Hf3TiAl8 (R3m) by HSE -> density of states within about 0.4 eV of the Fermi level 0.255 states/eV per atom
Cu2GeS3 (Imm2), Sb substituting for S (next to 3 Cu and 1 Ge), 1 in 15 by DFT-LDA -> density of states within about 0.4 eV of the Fermi level 0.223 states/eV per atom
MgLaAg2 (P63/mmc), Cd substituting for Ag, 1 in 16 by GGA-PBEsol -> density of states within about 0.4 eV of the Fermi level 0.707 states/eV per atom
BaLa2Zn3 (P4/mmm), neutral Zn-on-La antisite, 24-atom cell by r²SCAN -> density of states within about 0.4 eV of the Fermi level 0.845 states/eV per atom
GeCr2VSe6 (R3), neutral point defect v_V, 40-atom cell by OFR2 -> density of states within about 0.4 eV of the Fermi level 0.325 states/eV per atom, spin polarisation near the Fermi level 49.69 %, net spin moment of the cell 29.01 μB, largest spin moment on one atom 3.059 μB
Y2CoNi3As4 (C222) by r²SCAN -> density of states within about 0.4 eV of the Fermi level 0.331 states/eV per atom, spin polarisation near the Fermi level 4.83 %, largest spin moment on one atom 1.394 μB
Sr9In3O2 (P-3m1), Ca substituting for Sr (12-fold site), 1 in 18 by r2SCAN+SOC -> density of states within about 0.4 eV of the Fermi level 0.716 states/eV per atom
SrYO4 (C2/m) by r²SCAN -> density of states within about 0.4 eV of the Fermi level 0.747 states/eV per atom, highest zone-centre vibration of the computed cell 1034 cm⁻¹
pyrochlore Y2V2O7, point defect In_V, 1 in 8 by HSE (remark: doubtful: the run may have ended in a false, metastable or unconverged electronic or spin state) -> density of states within about 0.4 eV of the Fermi level 0.095 states/eV per atom, spin polarisation near the Fermi level 100 %
FePd2Ni5 (I4/mmm), neutral Pd vacancy, 32-atom cell by r²SCAN -> density of states within about 0.4 eV of the Fermi level 0.794 states/eV per atom, spin polarisation near the Fermi level -61.76 %, net spin moment of the cell 28.69 μB, largest spin moment on one atom 3.212 μB
Hf3AlC2 MAX phase, neutral point defect V_C, 36-atom cell by GGA-PBEsol -> density of states within about 0.4 eV of the Fermi level 0.322 states/eV per atom
Mn2Ge (P63/mmc), point defect Pt_Mn (11-fold site), 1 in 24 by r2SCAN+rVV10 -> density of states within about 0.4 eV of the Fermi level 0.538 states/eV per atom, spin polarisation near the Fermi level -27.89 %, net spin moment of the cell 76.4 μB, largest spin moment on one atom 3.660 μB
MoW2Al3O12 (C2/m) by rMS-RPBEl (remark: doubtful: the cells may differ in a second way, such as a distortion that only some of them made, so their differences needn't come from the stated change) -> density of states within about 0.4 eV of the Fermi level 0.173 states/eV per atom
Hf3Zr3CoAl2 (P-62m) by WC -> density of states within about 0.4 eV of the Fermi level 0.995 states/eV per atom
Ta6IrRh (Pm-3) by vdW-DF-C09 -> density of states within about 0.4 eV of the Fermi level 0.626 states/eV per atom
Ti4C3As (C2/m) by r²SCAN -> density of states within about 0.4 eV of the Fermi level 0.325 states/eV per atom
La4SbTe7 (P-4m2) by r2SCAN+SOC (remark: doubtful) -> density of states within about 0.4 eV of the Fermi level 0.180 states/eV per atom
Fe3Si (Fm-3m), Na substituting for Fe (next to 4 Fe and 4 Si), 1 in 24 by r²SCAN -> density of states within about 0.4 eV of the Fermi level 0.638 states/eV per atom, spin polarisation near the Fermi level -39.00 %, net spin moment of the cell 52.39 μB, largest spin moment on one atom 2.714 μB
Ti3Te5 (P-1) by HSE03 -> density of states within about 0.4 eV of the Fermi level 0.501 states/eV per atom
Hf6FeGe2 (P31m), neutral point defect V_Hf (14-fold site), 27-atom cell by r²SCAN -> density of states within about 0.4 eV of the Fermi level 0.820 states/eV per atom
SrCu3Si2 (P63/mmc) by r²SCAN -> density of states within about 0.4 eV of the Fermi level 0.349 states/eV per atom
Sc3Zn4Si2 (P31m), point defect In_Si, 1 in 6 by optB88-vdW -> density of states within about 0.4 eV of the Fermi level 0.359 states/eV per atom
IrRhNi2 (I-4m2), Pd substituting for Ir, 1 in 9 by HSE -> density of states within about 0.4 eV of the Fermi level 0.779 states/eV per atom
Heusler ZrAu2In (Fm-3m), neutral point defect V_In, 32-atom cell by HSE -> density of states within about 0.4 eV of the Fermi level 0.286 states/eV per atom
LaPd4Ge2 (P42/mnm) by GGA-PBEsol -> density of states within about 0.4 eV of the Fermi level 0.539 states/eV per atom, shear modulus (Hill average) 51.81 GPa, Young's modulus (Hill average) 139.0 GPa, elastic constant C11 183.4 GPa, elastic constant C12 117.4 GPa, elastic constant C13 127.7 GPa
Mn3Co4Si (I4/mmm), point defect Ti_Mn (site 1 of 2), 1 in 12 by r²SCAN (remark: doubtful) -> density of states within about 0.4 eV of the Fermi level 0.550 states/eV per atom, spin polarisation near the Fermi level 64.02 %, net spin moment of the cell 49 μB, largest spin moment on one atom 3.293 μB
Ni5Cu2Ga (I4/mmm), neutral point defect V_Ga, 32-atom cell by N12 -> density of states within about 0.4 eV of the Fermi level 1.095 states/eV per atom, spin polarisation near the Fermi level -26.98 %, net spin moment of the cell 5.374 μB, largest spin moment on one atom 0.376 μB
Sr2Ag3InGa4 (P-4m2), neutral point defect V_Ag (5-fold site), 30-atom cell by r²SCAN -> density of states within about 0.4 eV of the Fermi level 0.456 states/eV per atom
MgAu5Cu4 (P4/mmm), neutral Cu-on-Mg antisite, 40-atom cell by optB88-vdW -> density of states within about 0.4 eV of the Fermi level 0.290 states/eV per atom
La2Rh2In (P4/mbm), point defect Ce_La, 1 in 12 by HSE -> density of states within about 0.4 eV of the Fermi level 0.485 states/eV per atom
Bi3SbAsSe2 (P-1) by DFT-LDA -> density of states within about 0.4 eV of the Fermi level 0.321 states/eV per atom
CaRhSi (P4/nmm) by HSE -> density of states within about 0.4 eV of the Fermi level 0.383 states/eV per atom